{"formula": "GeO", "sg": "#64", "xc": "r²SCAN+rVV10", "directionally averaged hole effective mass (harmonic mean) [m₀]": 0.965}